AuAl (P21/m), off-stoichiometric, +0.2 at.% Au, cell angle beta = 92 deg; RPBE + dilute-defect thermodynamics (remark: the same calculation in r2SCAN missed its lab check on diffusion in compounds; a lower path may exist); apparent activation energy of b-axis diffusion at 300 °C, Au vacancy mechanism, formation plus migration: 1.91 eV; effective activation energy for diffusion along b via the Al antisite-vacancy pair at 300 °C (formation + migration): 3.46 eV; effective activation energy for diffusion along b via the Au antisite-vacancy pair at 300 °C (formation + migration): 0.53 eV; effective diffusion activation energy parallel to b at 300 °C, divacancy mechanism, including formation and migration terms: 1.50 eV; sum of effective formation and migration energies for Al interstitial diffusion along b at 300 °C: 2.35 eV